* tetragonal Sr2PdZn4Ge3 [P-4m2]: r2SCAN volume 19.9 Å³ per atom
* orthorhombic Hf6Rh5Ir [Immm]: r2SCAN volume 17.3 Å³ per atom